Calculated properties

When tetragonal AgCu2PTe4 [I-42m, tetragonal] is calculated with PBEsol (remark: without LO-TO splitting), the top zone-centre optical mode is 298 cm^-1.
When rhombohedral Hg2Zn3S2Te3 [R3m, rhombohedral] ((10-10)-plane biaxial strain: +1%, cell clamped out of plane) is calculated with PBEsol, the strain-induced change in total energy is 1.967 meV per atom and the ⟨σ∥⟩ (tension positive) is 1.165 GPa.
We ran r2SCAN on rhombohedral TeSeO6 [R-3, rhombohedral] (-1.2% axial strain in the [0001] direction) and found that its strain averaged over the two transverse directions is 0.481 %.
We ran RPA@r²SCAN on Hf3Pb [Pm-3m] and found that its formation energy per atom is -0.04 eV per atom.
As measured, unstrained AlAs (F-43m) has a band gap of 2.17 eV (300 K, indirect). When cubic aluminum arsenide ((001)-plane biaxial strain: +1.5%, cell clamped out of plane) is calculated with r2SCAN, the calculated VBM–CBM gap is 1.75 eV.
We ran MGGAC on monoclinic InSbF6 [C2/m, monoclinic] and found that its calculated VBM–CBM gap is 3.61 eV.
We ran r²SCAN+SOC on Nb5Mo3 [P4/mmm] (at 4.5 GPa) and found that its near-Fermi-level density of states (DOS, window half-width ≈ 0.2 eV) is 0.724 states/eV per atom.
We ran mBJ on tetragonal ZnIn2SiN4 [I-42m, tetragonal] and found that its calculated Eg^dir is 2.176 eV.